At the HSE06 level, intermetallic Ca2Fe2Cu (space group Immm, #71) (remark: not the ground state; doubtful: it relaxed to a cell whose proportions differ from the given one's by over 8%) shows an enthalpy of formation of 0.22 eV/atom.
According to SevenNet-0 (machine-learned potential), Zr3NO (space group R-3) has an enthalpy of formation of -1.73 eV/atom.
At the HSE06 level, Cl1 Eu2 H3 (space group P-3m1, #164) (+1.6% equibiaxial strain in (0001)) shows a volume per atom of 16.4 Å³ per atom.
At the r2SCAN level, hexagonal InGaO3 (space group P63/mmc) shows an enthalpy of formation of -2.00 eV/atom.
According to r2SCAN, Ba4 Br1 Sb1 Te2 (space group I4/mmm, #139) has an enthalpy of formation of -1.99 eV/atom.
According to HSE06, Bi1 O9 Pb2 Sc1 Sn2 (space group Cmmm, #65) has a theoretical energy band gap of 3.13 eV.
At the MS-PBEl level, Al1 B4 N5 (space group I-4, #82) shows a theoretical lowest direct bandgap of 5.111 eV.
At the r2SCAN level, Pb4Sn3S7 (lead tin sulfide) (space group Imm2, #44) (-3% uniaxial strain parallel to [100]) shows a lattice parameter a of 4.050 Å, a cell length b of 5.915 Å, a lattice parameter c of 29.77 Å, a calculated density of 6.562 g cm⁻³, a ⟨d_NN⟩ of 2.908 Å and a min. Pb–1NN distance of 2.935 Å.